First-principles data

pirquitasite (silver zinc tin sulfide) (space group I-4, No. 82) was studied in the study of doping limits (r2SCAN, against HSE06's band edges), where its n-type doping limit below the conduction-band bottom equals 0.134 eV and its p-type doping limit above the valence-band top equals 0.14 eV.
ZnMg2N2 (space group I4/mmm, No. 139) was studied in DFT-HSE06, where its computed band gap equals 1.33 eV.
A (1 1 2) slab of Cu2ThGe2 (space group I4/mmm, No. 139) was studied in DFT-r2SCAN, where its work function equals 4.32 eV.
Within DFT-r2SCAN, the (01-15) surface of Ta2VC2 (space group R-3m) is found to have a surface energy of 2.12 J/m².
Within optB86b-vdW, ScSbS3 (space group P21/m, No. 11) is found to have an energy of formation of -1.14 eV per atom.
The (116) surface of NdCo2Ge2 (space group I4/mmm) was studied in DFT-r2SCAN, where its work function equals 3.96 eV.
Within DFT-HSE06, ZnBa2Si2O7 (space group C2/c, No. 15) is found to have a computed least direct gap of 6.07 eV and a computed band gap with spin-orbit coupling of 5.92 eV.
Within DFT-r2SCAN, AlZnON (space group Pna21, No. 33) is found to have an energy of formation of -1.70 eV per atom.
In31FeO32 (space group I4mm, No. 107) was studied in DFT-HSE06, where its computed band gap equals 1.55 eV.
The (100) surface of GaMoO3 (space group C2/c) was studied in r2SCAN+U, where its adsorption energy of H on an anion equals -0.64 eV.
A (1 1 -2) slab of InGdBr6 (space group C2, No. 5) was studied in r2SCAN+rVV10, where its surface energy equals 0.22 J/m².
Within the study of doping limits (r2SCAN, against HSE06's band edges), LiSrN (space group P42/mmc) is found to have a n-type doping limit below the conduction-band bottom of -1.281 eV.
Within DFT-r2SCAN, Ba24Cr7TeO48 (space group Cm) is found to have a computed band gap of 0.95 eV.
Within DFT-r2SCAN, MgRuO4 (space group I41md) is found to have an energy of formation of -1.57 eV per atom.
Within r2SCAN+rVV10, ScK3Sb2 (space group Ibam, No. 72) is found to have a volume of 39.2 Å³ per atom.
Within r2SCAN+rVV10, the (010) surface of Cu2GeTeSe2 (space group Imm2) is found to have a surface energy of 0.50 J/m².